Calculated properties

| Formula | Symmetry | System | Method | ⁷⁵As nuclear quadrupole coupling constant [MHz] | Voronoi spin population of the atom [electrons] |
|---|---|---|---|---|---|
| zinc-blende GaAs | F-43m | As on Ga's site next to B on Ga's site, charge +1, spin 1/2, about Cs symmetry, nucleus: As with 1 As at 2.49 Å and 3 Ga at 2.49 Å, 4.15 Å from the atom with the most spin, mean of 2 alike | r2SCAN on HSE06 geometries | 137 | 0.082 |